{"formula": "anatase-phase TiO2", "case": "coherent (001) epitaxy on SrVO3, no misfit relaxation, film symmetry I41/amd", "xc": "r2SCAN+rVV10", "remark": "not checked against measurements", "strain energy relative to the stress-free cell [meV per formula unit]": 8.9, "mean in-plane stress (positive if tensile) [GPa]": 3.6, "imposed biaxial strain (positive if tensile) [%]": 1.15}
{"formula": "Be-doped rock-salt MgO (2 Be replacing Mg in 16 formula units)", "case": "single quasi-random structure, (111) layer under +2% equibiaxial strain, sp. gr. P1", "xc": "DFT (LDA)", "remark": "not checked against measurements", "strain energy relative to the stress-free cell [meV per formula unit]": 15.2, "mean in-plane stress (positive if tensile) [GPa]": 6.6}
{"formula": "perovskite CaHfO3", "case": "(111) film at -2% biaxial strain, space group P21/c", "xc": "DFT (PBEsol)", "remark": "not checked against measurements", "strain energy relative to the stress-free cell [meV per formula unit]": 36.8, "mean in-plane stress (positive if tensile) [GPa]": -4.9}
{"formula": "rutile TiO2 with 2 Al for Ti and 1 O vacancy in 8 formula units", "case": "lowest arrangement found, (100) film at +1% biaxial strain, space group P1", "xc": "DFT (LDA)", "remark": "not checked against measurements", "strain energy relative to the stress-free cell [meV per formula unit]": 5.5, "mean in-plane stress (positive if tensile) [GPa]": 2.9}
{"formula": "RP Sr3Zr2O7", "case": "(001) film at +2% biaxial strain, space group Cmc21", "xc": "DFT (PBEsol)", "remark": "not checked against measurements", "strain energy relative to the stress-free cell [meV per formula unit]": 93.3, "mean in-plane stress (positive if tensile) [GPa]": 4.2}
{"formula": "SrTiO3 with the perovskite structure", "case": "(001)-oriented film under -0.5% biaxial strain, space group Cm", "xc": "DFT (PBEsol)", "remark": "not checked against measurements; its symmetry isn't settled", "strain energy relative to the stress-free cell [meV per formula unit]": 0.6, "mean in-plane stress (positive if tensile) [GPa]": -0.6}
{"formula": "TiO2:Al (rutile, 2 Al_Ti + 1 V_O in 8 f.u.)", "case": "RuO2-clamped (100) epitaxial film, most stable arrangement identified, space group Cm", "xc": "DFT (LDA)", "remark": "not checked against measurements; functionals give different space groups", "strain energy relative to the stress-free cell [meV per formula unit]": 70.3, "mean in-plane stress (positive if tensile) [GPa]": 7.0, "strain imposed on the film's plane through the basal lattice constant (positive if tensile) [%]": -1.63, "strain imposed on the film's plane through lattice constant c (positive if tensile) [%]": 5.13}
{"formula": "r-TiO2 (rutile phase)", "case": "epitaxial (001) film with 25% of the strain needed to match WO2, I-4 symmetry", "xc": "DFT (PBEsol)", "remark": "not checked against measurements", "strain energy relative to the stress-free cell [meV per formula unit]": 15.6, "mean in-plane stress (positive if tensile) [GPa]": 4.7, "imposed biaxial strain (positive if tensile) [%]": 1.62}
{"formula": "Sn-doped anatase TiO2 (1 Sn replacing Ti per 8 f.u.)", "case": "epitaxial (101) film, 0% in-plane biaxial strain, P-42m symmetry", "xc": "r2SCAN+rVV10", "remark": "not checked against measurements", "strain energy relative to the stress-free cell [meV per formula unit]": 0.0, "mean in-plane stress (positive if tensile) [GPa]": 0.0}
{"formula": "perovskite LaAlO3", "case": "(111) film at +2% biaxial strain, space group R-3c", "xc": "DFT (PBEsol)", "remark": "not checked against measurements", "strain energy relative to the stress-free cell [meV per formula unit]": 47.8, "mean in-plane stress (positive if tensile) [GPa]": 7.5}
{"formula": "SrSnO3 with the perovskite structure", "case": "epitaxial (001) film, -3% in-plane biaxial strain, I4/mcm symmetry", "xc": "r2SCAN+rVV10", "remark": "not checked against measurements", "strain energy relative to the stress-free cell [meV per formula unit]": 91.0, "mean in-plane stress (positive if tensile) [GPa]": -6.8}
{"formula": "r-TiO2 (rutile phase)", "case": "epitaxial (101) film, 0% in-plane biaxial strain, P42/mnm symmetry", "xc": "DFT (LDA)", "remark": "not checked against measurements", "strain energy relative to the stress-free cell [meV per formula unit]": 0.0, "mean in-plane stress (positive if tensile) [GPa]": 0.0}
{"formula": "perovskite-type SrTiO3 in which calcium replaces 4 of the strontium atoms in 8 formula units", "case": "one quasi-random cell, (001) film at -2% biaxial strain, space group P42mc", "xc": "DFT (PBEsol)", "remark": "not checked against measurements; the perovskite cell's tilts and polarity may come from its cation order; for one orientation of the dopants", "strain energy relative to the stress-free cell [meV per formula unit]": 39.3}
{"formula": "rutile TiO2", "case": "(111) film strained 25% of the way to the lattice of IrO2, space group C2/m", "xc": "r2SCAN+rVV10", "remark": "not checked against measurements; its symmetry isn't settled", "strain energy relative to the stress-free cell [meV per formula unit]": 2.2, "mean in-plane stress (positive if tensile) [GPa]": -0.5, "strain imposed on the film's plane through the basal lattice constant (positive if tensile) [%]": -0.60, "strain imposed on the film's plane through lattice constant c (positive if tensile) [%]": 1.78}
{"formula": "rutile TiO2 with 1 Zr for Ti in 8 formula units", "case": "(110) film clamped to the lattice of IrO2, space group P1", "xc": "r2SCAN+rVV10", "remark": "not checked against measurements; for one orientation of the dopants", "strain energy relative to the stress-free cell [meV per formula unit]": 113.1, "mean in-plane stress (positive if tensile) [GPa]": 3.8, "strain imposed on the film's plane through the basal lattice constant (positive if tensile) [%]": -3.28, "strain imposed on the film's plane through lattice constant c (positive if tensile) [%]": 5.63}
{"formula": "rutile TiO2 with 1 Ti replaced by Al and 1 O by F in a supercell of 8 formula units", "case": "(110) epilayer commensurately strained on SnO2, most stable atomic arrangement identified, sp. gr. P1", "xc": "DFT (LDA)", "remark": "not checked against measurements", "strain energy relative to the stress-free cell [meV per formula unit]": 346.0, "mean in-plane stress (positive if tensile) [GPa]": 19.0, "strain imposed on the film's plane through the basal lattice constant (positive if tensile) [%]": 4.13, "strain imposed on the film's plane through lattice constant c (positive if tensile) [%]": 9.52}